First-principles data

DFT-HSE06 run on wurtzite GaN (#186), Li–Mn defect pair (Li_Ga–Mn_Ga), charge +1, spin 1/2, about Cs symmetry, nucleus: Ga with 4 N at 1.93 to 1.95 Å, 5.19 Å from the atom with the most spin (remark: the ground state is unsure; may not be the lowest state of this charge; may be spin-contaminated) finished: ⁶⁹Ga quadrupole coupling constant = 12.4 MHz, EFG asymmetry parameter η = 0.12, integrated spin magnetization in the atom's Voronoi volume = 0.004 electrons, atomic s spin population ρs (PAW sphere) = 0.005 electrons, p-projected spin magnetization within the atom's PAW sphere = 0.010 electrons, d contribution to the site's PAW-sphere spin magnetisation = -0.009 electrons
PBEsol on HSE06 geometries run on monoclinic Ga2O3, Si–Ti defect pair (Si_Ga–Ti_Ga), charge +1, spin 1/2, on the Ga site with 4 O at a mean 1.84 Å and the Ga site with 6 O at a mean 2.00 Å, about Cs symmetry, nucleus: Ga with 6 O at 1.93 to 2.08 Å, 3.07 Å from the atom with the most spin, mean of 2 alike finished: ⁶⁹Ga quadrupole coupling constant = -6.27 MHz, integrated spin magnetization in the atom's Voronoi volume = 0.015 electrons